We ran PBEsol on Nb4Rh4BiSb3 [P-43m, cubic] and found that its magnetization M is 0.25 μB/atom.